Calculated properties

Q: What does ωB97M-V//ωB97X-D3(BJ) give for the formation of RhH(CH₂CHCH₂)(SiCl₃)(CO)₂ from Rh(CH₂CHCH₂)(CO)₂ and SiHCl₃ by gas-phase oxidative addition (remark: this method missed its lab check on activation energies)?
A: The enthalpy of activation at 298 K (singlet pathway, from separated reactants) is -1.6 kJ/mol.

Q: What does HSE06-D3(BJ)//r2SCAN+rVV10 give for the etch step (*Ge)(*GeH)Ge(OH)2 + H2O(g) → (*GeH)Ge(OH)3 + *GeH (H2O breaking the Ge-Ge back bond; once the site has reacted with 1 H2O) on Ge(110), with one H on each top Ge atom (1.36 nm² cell) (remark: r2SCAN+rVV10 missed its lab check on barriers)?
A: The activation barrier relative to the adsorbed reactants is 1.16 eV, the E(TS) − E(separated reactants) is 0.70 eV and the reverse barrier is 0.97 eV.

Task: estimate the r2SCAN ΔSCF on r2SCAN+rVV10 geometries result for an O atom (bonded to P, and to Al of the surface) of intact adsorbed BuPO3H2 on amorphous Al2O3 with 7.2 OH per nm² (coverage 0.45 per nm²) (remark: not checked against measurements; one small patch, and a learned potential made the glass; the surface is metastable, as it has a lower form).
Answer: core-level O 1s binding-energy shift (relative to O bonded to P in gaseous BuPO3H2) 0.62 eV, initial-state part of the O 1s shift (relative to O bonded to P in gaseous BuPO3H2) 1.46 eV and final-state (screening) part of the O 1s shift (relative to O bonded to P in gaseous BuPO3H2) -0.84 eV

Task: estimate the GGA-PBEsol result for the band of the N-H stretch of weakly hydrogen-bonded NH bonded to two Si (2 modes per cell) at the reacting site before the step N-H* + SiCl4 → N-SiCl3* + HCl on β-Si3N4(0001) with 6.0 NH2 and 6.0 NH per nm² (1.5 nm² cell) (remark: not checked against measurements).
Answer: IR intensity per cell with the field normal to the surface 37 km/mol